Simulation summary

## thermal atomic layer deposition of Mo on Mo(321) from Mo(C6H6)2 and H2O, with Mo(C6H6)2 dosed first, doses: 10 Pa for 2 s then 100 Pa for 10 s, with 5 s purges
a mean-field microkinetic model on RPBE//rev-vdW-DF2 (worse than guessing on published processes) results
remark: this model missed its lab check; every site acts as a step edge in the model; the precursor already loosens a ligand as it lands; the model has no sink for the precursor's carbon, so any that stays limits growth; saturation is unsure, as dense layers rebuild the surface; no growth of Mo, with solid Mo2C favoured; that may be false, as this functional puts deposition too far uphill
net growth per cycle (GPC) of Mo at 100 °C: 0.00 atoms/nm²
net growth per cycle (GPC) of Mo at 300 °C: 0.15 atoms/nm²